AgMgBaGe2 (I-4m2, No. 119) / HSE06 (remark: doubtful: it includes the strain energy of another functional's geometry) / E_f -0.45 eV atom⁻¹
RhTa4(110) slab (I4/m, No. 87), 5.0 Å film / LDA / DOS within ~0.2 eV of EF 1.496 states/eV per atom
Ni3Fe7, (100) surface slab, about 13 Å thick ({110} on the underlying cubic axes), with Co for the outermost Fe / r2SCAN / magnetic moment 2.12 μB/atom
Fe2Ba3O5Br2 (I213, No. 199), fluorine at the oxygen position (4-fold site), 1 in 10 / LDA+U (remark: not the ground state) / total spin moment ms of the cell 19 μB / highest spin moment of any atom 4.177 μB
PdMnO4 (P-1, No. 2) / SOGGA / highest spin moment of any atom 2.473 μB
Ir4FeIn3O14 (R-3m, No. 166) / PET-OMat-S (machine-learned potential) / V/N 11.7 Å³ per atom
Ca4FeO5 (I4/m) / r2SCAN / magnetic moment 0.40 μB/atom
Pt3In (C2/m), Ge substituting for In, 1 in 8 / r2SCAN / lattice parameter a 5.813 Å / b 5.814 Å / lattice constant c 8.179 Å / doped-site bond distance d_avg, averaged over the 12 nearest neighbours 2.801 Å / relative variation of the volume per atom -0.605 %